DFT results

Q: What does DFT (PBEsol) give for YScInN3 (C2/m) (at 12 GPa)?
A: The hole effective mass (harmonic mean over directions) is 0.543 m0.